DFT-LDA run on niobium monoxide (space group Pm-3m), +0.5% [111] uniaxial strain finished: density of states N(E) averaged over approximately EF ± 0.2 eV = 0.391 states/eV per atom, E_strain = 0.301 meV/atom, uniaxial stress σ (positive in tension) = 1.593 GPa
DFT (PBEsol) run on IrGa (space group P63/mmc) finished: density of states N(E) averaged over approximately EF ± 0.2 eV = 0.229 states/eV per atom, average Fermi velocity = 5.406 10⁵ m/s